DFT results

## bixbyite In2O3 (Ia-3), Mo on In's site next to Si on In's site, charge +2, spin 1, on the In site with 6 O at a mean 2.19 Å and the In site with 6 O at a mean 2.19 Å, about C1 symmetry, nucleus: In with 6 O at 2.16 to 2.33 Å, 3.41 Å from the atom with the most spin
r2SCAN on HSE06 geometries results
remark: the isotropic part lacks core polarization
isotropic ¹¹⁵In hyperfine coupling a: 127 MHz
axial ¹¹⁵In hyperfine coupling b (A∥ = a + 2b): 1.40 MHz

## zinc-blende InP (F-43m), N on P's site next to P on In's site, charge +1, spin 1/2, about C3v symmetry, nucleus: In with 1 N at 2.21 Å and 3 P at 2.56 to 2.58 Å, 2.21 Å from the atom with the most spin, mean of 3 alike
DD-PBE0 on HSE06 geometries results
remark: this charge is never the stable one; the isotropic part lacks core polarization
isotropic ¹¹⁵In hyperfine coupling a: -144 MHz
axial ¹¹⁵In hyperfine coupling b (A∥ = a + 2b): -2.79 MHz